First-principles data

TaAg2Cu3 intermetallic [P4mm], at 4 GPa by r2SCAN => cell parameter a 2.789 Å, unit-cell edge length c 10.88 Å, volumetric mass density 11.53 g/cc, average nearest-neighbor distance ⟨dNN⟩ 2.597 Å, minimum distance from Ag to its nearest neighbors 2.674 Å, largest Ag–ligand distance in the first coordination shell 3.235 Å
Ni2AuAl [P4/mmm] by r2SCAN => E_form -0.36 eV per atom
Sn3Cu2In intermetallic [P-6m2], in the Ag3Cu2In lattice by HSE06 => density of states N(E) averaged over approximately EF ± 0.2 eV 0.350 states/eV per atom
SrLaNaSSe2 [Cmcm], in the SrLaAgSSe2 lattice by PBEsol => wavenumber of the lowest-lying optical phonon at the Brillouin zone centre (negative if imaginary) 38.01 cm⁻¹
ScPd2Ag intermetallic [P4/mmm], in the ScPd2Cu lattice by PBEsol (remark: without LO-TO splitting) => top zone-centre optical mode 260 cm⁻¹
CoZn intermetallic [Pm-3m] by LDA (remark: without LO-TO splitting) => top zone-centre optical mode 281 cm⁻¹
SbNO [Cc] by PBEsol => volume per atom 20.2 Å³ per atom
YSc2InN4 (yttrium scandium indium nitride) [I4/mmm] by PET-OMAD-S (machine-learned potential) => E_form -1.39 eV per atom
CuZn2Si [Pmm2], on the lattice of CuZn2Al by r²SCAN+SOC => density of states N(E) averaged over approximately EF ± 0.2 eV 0.322 states/eV per atom
Cu4Zr2Se3S3 [Cm], -3% biaxial strain in the (001) plane by PET-MAD-S 1.6 (machine-learned potential) => volume per atom 19.6 Å³ per atom
La4Au2Zn3Ag3 intermetallic [Fmm2] by r2SCAN => density of states N(E) averaged over approximately EF ± 0.4 eV 0.707 states/eV per atom, highest Gamma-point phonon wavenumber of the calculated cell 172.8 cm⁻¹
TiMoN2 [I41/amd], on the lattice of TiNbN2 by PBEsol+DMFT => largest persistent d-electron local moment in the paramagnet 0.286 Bohr magnetons, maximum short-time (τ = 0) d-shell moment 1.707 Bohr magnetons, quasi-particle mass in units of the bare band mass 1.254
SrMn2Sb2 [P-3m1] by PET-OMat-S (machine-learned potential) (remark: not the ground state; doubtful: it relaxed to a cell whose proportions differ from the given one's by over 8%; without LO-TO splitting) => top zone-centre optical mode 190 cm⁻¹
CaAg2Te2 (calcium silver telluride) [P-3m1] by LDA => volume per atom 25.3 Å³ per atom
Fr2Rb2Cu3AgTe4 [Cm] by SCAN+rVV10 (remark: doubtful: it includes the strain energy of another functional's geometry) => E_form -0.63 eV per atom
Ti2PtIn [P4/mmm] by HSE06 => calculated E_gap 0.00 eV
zinc-blende MgSe [F-43m] by HSE06+BSE => n(589 nm) with excitonic effects 2.449 [observed: MgSe (halite type, Fm-3m): refractive index = 2.48 (at 589 nm)]
Sc2HfCu intermetallic [P4/mmm], [001] axis strained uniaxially by -0.5% by HSE06 => density of states N(E) averaged over approximately EF ± 0.2 eV 0.892 states/eV per atom, mean magnitude of the group velocity on the Fermi surface 2.990 10⁵ m/s, energy relative to the unstrained structure 0.117 meV per atom, σ (uniaxial, tension positive) -0.525 GPa
AlZn [I41/amd] by r2SCAN => ρλ perpendicular to the c-axis 5.924 10⁻¹⁶ Ω m², ρλ product along [001] 6.700 10⁻¹⁶ Ω m²
FeP2 (iron phosphide) [I4/mcm] by HISS => density of states N(E) averaged over approximately EF ± 0.2 eV 0.321 states/eV per atom
Sr2Fe2OS2Br2 [I4/mmm] by r2SCAN => wavenumber of the lowest-lying optical phonon at the Brillouin zone centre (negative if imaginary) 36.01 cm⁻¹
B2PSb [R3m] by LDA => calculated direct band gap 1.535 eV
YHSeS [Pm] by HSE06+D3 => volume per atom 23.3 Å³ per atom
InGaSbP [Cm] by r2SCAN => average distance between P and its 4 nearest neighbours 2.493 Å, average distance between Sb and its 4 nearest neighbours 2.722 Å